formula; space group; case; functional; vibrational energy ħω of O in the fixed host (lowest of three modes) [meV]; vibrational energy ħω of O in the fixed host (middle of three modes) [meV]; vibrational energy ħω of O in the fixed host (highest of three modes) [meV]
NiSi (nickel monosilicide); #62; O interstitial (O_i), alternative low-energy configuration, O coordinated to 2 Si and 1 Ni, 1.32 Å from the closest Si site of the defect-free lattice; r²SCAN; 32; 76; 91